Computed values

Compound	Space group	System	Method	Electronic DOS in a window of about ±0.2 eV centered on the Fermi energy [states/eV per atom]
Co1 Ge1 Ni1 Si1	Pmc2_1	+1.5% [100] uniaxial strain	r2SCAN	0.302